Calculated properties

Formula & Symmetry & Case & Theory & Remark & Result \\
\hline
monoclinic ZrO2 & - & (Si_Zr–O_i) defect complex, charge +1, spin 1/2, about C1 symmetry, nucleus: Zr with 8 O at 2.04 to 2.71 Å, 2.71 Å from the atom with the most spin & r2SCAN on HSE06 geometries & the isotropic part is numerically unsure by about 3 MHz; the isotropic part lacks core polarization; in a test radical the isotropic part was over 25% off the all-electron value & isotropic component of the ⁹¹Zr hyperfine tensor 2.35 MHz \\
the aqueous equilibrium [Ge(OH)4] + C6H5NO2 ⇌ [Ge(C6H4NO2)(OH)3(H2O)] & - & ligand, in any protonation state: picolinate & ωB97M-V/C-PCM//B3LYP-D4 with no outer waters & not checked against measurements, and ωB97M-V/SMD's mean absolute error on binding constants is 9.3 log units & log10(K_eq) at T = 25 °C 1.3 \\
SiH3Cl adsorbed at the bare (-111) face of monoclinic HfO2 & - & coverage 0.76 per nm², reacted: split into SiH3 (on O) and Cl (on Hf), 1 Si-Cl bond opened & rev-vdW-DF2//r2SCAN+rVV10 & not checked against measurements; other products may be lower & adsorption energy of the reacted state relative to the gas-phase molecule (negative if exothermic) -2.04 eV \\
hydroxylated alpha-phase Al2O3 (0001) with 15.3 × 10¹⁴ bridging OH groups per cm² & - & intact adsorbed In(NMe2)3, 0.73 nm⁻² coverage & r2SCAN on r2SCAN+rVV10 geometries & - & E_vac(with adsorbate) − E_vac(without adsorbate) 0.06 eV \\
dissociation of adsorbed Rh(CH2CHCH2)(CO)2 into adsorbed Rh(CH2CHCH)(CO)2 and H on CO-precovered Rh(111) (7.9 CO per nm²) & - & A = 1.01 nm² & harmonic transition-state theory on optB88-vdW//rev-vdW-DF2 & the same calculation in rev-vdW-DF2 missed its lab check on clean surfaces' barriers; the barrier may be too high, as the path starts above the reactants' lowest state; the layer rearranges into a higher form than its reference, and a lower one may exist; may be too fast, as any rise to the separated fragments isn't counted & 200 °C forward rate constant, log10(k/s⁻¹) 2.5; 300 °C forward rate constant, log10(k/s⁻¹) 4.4; 400 °C forward rate constant, log10(k/s⁻¹) 5.8; log10 γ (reaction probability per gas-phase collision with the surface, no blocking by the layer, 300 °C) 0.0 \\
the reaction cyclo[CH(CH3)CH2CH2CH2CH2]* → cyclo[C(CH3)CH2CH2CH2CH2]* + H* on Sc/Si-terminated ScSi(010) (axes c < a < b) & - & - & harmonic transition-state theory on rev-vdW-DF2 & this method missed its lab check on barriers & 200 °C forward rate constant, log10(k/s⁻¹) 3.1; 300 °C forward rate constant, log10(k/s⁻¹) 4.7; 400 °C forward rate constant, log10(k/s⁻¹) 5.9; log10 of the reverse rate constant in s⁻¹ at 300 °C, per site at unit coverages 3.9; log10 γ at 300 °C, γ = reaction probability per gas-surface collision -7.1 \\
β-Si3N4 & P63/m & point defect Rh_Si, charge -1, spin 1, about C1 symmetry, nucleus: N with 2 Si at 1.67 to 1.68 Å and 1 Rh at 1.91 Å, 1.91 Å from the atom with the most spin & HSE06 hybrid DFT & - & ¹⁴N Fermi contact hyperfine constant 7.80 MHz; ¹⁴N anisotropic hyperfine constant b (A∥ = a + 2b) -2.49 MHz; ¹⁴N quadrupole coupling constant e²qQ/h -1.73 MHz; asymmetry parameter of the electric-field-gradient (EFG) tensor 0.68; N↑ − N↓ in the atom's Voronoi cell 0.190 electrons; PAW-sphere s spin population of the atom 0.007 electrons \\
bare C54-TiSi2(001) & - & C atom (bonded to 2 H, N and C; one of 6 alike) of intact adsorbed Ta(NtBu)(NEt2)3, coverage 0.64 per nm² & r2SCAN ΔSCF on r2SCAN+rVV10 geometries & its lab check passed, but had no case like this; the thin slab distorts; the surface is metastable, as it has a lower form; partly dissociated, with a bond stretched by over 18%; at best metastable, as a reacted form is lower; a bond of the surface opens & E_B(C 1s) (E_F = 0, calibrated to one experimental line) 285.61 eV \\
amorphous In2O3 & - & In atom (neighbours O at 2.10, 2.11, 2.14, 2.16 and 2.25 Å; nearest metal In at 3.23 Å; 2.61 Å from the defect) at interstitial H (charge +1; as a hydroxyl; nearest metals In at 2.6 Å, In at 2.7 Å, In at 2.7 Å, In at 2.9 Å and In at 2.9 Å) & LAK on r2SCAN geometries & such values missed their lab check, which had only other elements; a learned potential made the glass & ¹¹⁵In quadrupolar coupling constant C_Q -200 MHz; EFG tensor asymmetry 0.82 \\
a bilayer of boron phosphide on WSSe (Se-W-S from the bottom) in AbA Cb stacking & - & sites lettered from the bottom, anions in capitals, strained to a common lattice & rev-vdW-DF2 & not checked against measurements & valence band edge E_v relative to the vacuum above the top surface -5.362 eV; E_CBM w.r.t. the vacuum above the top surface -4.430 eV \\
substitutional carbon (C_O) with additional hydrogen near the a-Al2O3/a-InGaZnO4 heterointerface & - & 0.1 angstroms inside the InGaZnO4 (amorphous) from interface 2 & HSE06 hybrid DFT & one site in one model; its depth differs with its charge; not checked against measurements & dissociation energy for release of a free H atom, defect charge q = 0 in both initial and final states 2.65 eV; dissociation energy for release of a free H atom, defect charge q = -1 in both initial and final states 4.07 eV \\
isolated Mn adatom at the B-type step (triangular microfacet) on Pt(111) & - & - & transition-state theory on PBEsol & the same calculation in r2SCAN+rVV10 missed its lab check on barriers & rate constant k(25 °C) per path for terrace hops 2.9e+09 s⁻¹; rate constant k(100 °C) per path for terrace hops 1.1e+10 s⁻¹; rate constant k(250 °C) per path for terrace hops 5.4e+10 s⁻¹ \\
Sc single atom on free-standing 1L h-BN with a four-atom vacancy cluster (one N plus three neighbours) whose 6 rim atoms are substituted by O & - & - & r2SCAN+rVV10 & not checked against measurements; leaving the opening costs more & E_b for penetration through the sheet, from the landing site 0.24 eV \\
amorphous In3GaZn2O8 with an amorphous HfO2 overlayer & - & O atom (bonded to 3 Hf at 2.04 to 2.31 Å; 5.0 Å from the defect's centre; 4.2 Å into the amorphous HfO2 from the interface) at an O vacancy (charge 0; 0.4 Å into the amorphous HfO2 from the interface) in a stack & HSE06 ΔSCF & atoms' shifts narrowly missed their lab check; one small model of the interface & XPS binding-energy shift of O 1s from the same atom's defect-free value 0.06 eV \\
protolytic elimination of HCl from MoOCl3F + HF to form MoOCl2F2 in the gas phase & - & - & transition-state theory with Eckart tunneling on CCSD(T)//ωB97X-D3(BJ) & the same calculation in ωB97M-V missed its lab check on rates; its basis overbinds saddles with such heavy atoms, so the barrier is probably too low & log10 rate constant (cm3 molecule-1 s-1, 100 °C, high-P limit) -17.8; log10 rate constant (cm3 molecule-1 s-1, 200 °C, high-P limit) -16.9; log10 rate constant (cm3 molecule-1 s-1, 300 °C, high-P limit) -16.2; log10 rate constant (cm3 molecule-1 s-1, 400 °C, high-P limit) -15.8 \\
Ge-Ti co-doped m-ZrO2 (P21/c), 6.25 cat% Ge and 6.25 cat% Ti & - & stress-free, Zr28Ge2Ti2O64 SQS supercell, one configuration & DFT (PBEsol) & not checked against measurements; the polar phase is strongly distorted & E − E_Pca2_1 -41.8 meV per formula unit \\
gas-phase protolysis Ti(NH2)2CpCl + NH3 → Ti(NH2)3Cp + HCl & - & - & ωB97X-D3(BJ) & - & Δ‡S at 298 K and 1 bar (singlet PES, referenced to separated reactants) -125.5 J/(mol K); ZPE correction to the singlet barrier height measured from the isolated reactants -6.7 kJ/mol \\
TiSi & Pnma & Pt on Ti's site, rich limits set by the pure elements or spontaneous vacancies, ignoring other compounds & RPBE on r2SCAN geometries & not checked against measurements & Pt impurity formation energy in the Ti-rich limit, referenced to bulk Pt 1.78 eV; Pt impurity formation energy in the Si-rich limit, referenced to bulk Pt 0.30 eV \\
gas-phase reaction MoO2(acac)2 + C6H5OH → MoO(OC6H5)(acac)2(OH) & - & second reactant: a molecular model of a phenolic hydroxyl; surface modeled: an oxidised carbon mask, or a resist; acac: acetylacetonate & ωB97X-D3(BJ) & - & Hirshfeld charge of Mo in the first reactant 0.93 e; H–O interatomic distance for the bond undergoing reaction in the second reactant 0.96 Å; H-O Mayer BO (reacting bond, reactant 2) 0.96 \\
amorphous ternary oxide containing indium and gallium in a mole ratio of 3 to 1 & - & O atom (bonded to 1 In and 2 Ga; 3.08 Å from the defect) at interstitial H (charge -1; as H on metal; nearest metals In at 1.9 Å, In at 2.0 Å, Ga at 2.7 Å, In at 3.2 Å and In at 3.2 Å) & r2SCAN meta-GGA & not checked against measurements; a learned potential made the glass; usually not the lowest form at this charge; includes a lasting rearrangement of the glass; without the cell's charged background, about 0.2 eV higher per unit of positive charge; with the core hole its sign may differ & initial-state ΔBE(O 1s) vs. the O mean in the defect-free film 0.33 eV; initial-state contribution to the O 1s binding energy shift, referenced to the same atom with no defect present 0.03 eV \\
hydroxylated α-cristobalite SiO2(101) (single silanols, 4.9 OH/nm²) & - & O atom (in Cl2HO3Si; bonded to 2 O) of the adsorbed product of the step O-SiHCl2* + O3 → O-SiCl2(OOOH)* (earlier: SiHCl3 binds at O-H and loses Cl as HCl), 0.61 nm⁻² coverage & PBEsol ΔSCF on r2SCAN+rVV10 geometries & not checked against measurements; the product may have lower forms; less sure, as electrons probably drifted into a level that the hole pulls down & O 1s chemical shift relative to O with 2 O neighbors in gas-phase O3 -6.13 eV \\
the third transition state in the aqueous cleavage of the Si-O bond of SiF3-OTi(OH)3 (a cluster model of a silicate of Ti) by HF & - & 3 further explicit waters, etchant at 1 mol/L, associative path; at this point: Si-O forms & B3LYP-D4/C-PCM & - & Si(central)–O(leaving) bond length 1.712 Å; modulus of the imaginary frequency ω_i 71 1/cm; interatomic distance r(Si-O) for the developing bond 2.947 Å; forming bond–leaving group bond angle 73 degrees \\
gas-phase abstraction MoH2(EtCp)2 + CH3 → MoH(EtCp)2 + CH4 & - & - & PW6B95-D3(BJ)//ωB97X-D3(BJ) & the same calculation in ωB97M-V missed its lab check on activation energies & Δ‡H at 298 K (doublet PES, referenced to separated reactants) -1.6 kJ/mol \\
N at the Σ3 (112)[1-10] symmetric tilt grain boundary in bcc Ta & - & one solute atom per 0.80 nm² & DFT (PBEsol) & the same calculation in r2SCAN missed its lab check & segregation energy at the most stable site, relative to an interstitial site in bulk Ta (negative = favorable segregation) -0.42 eV \\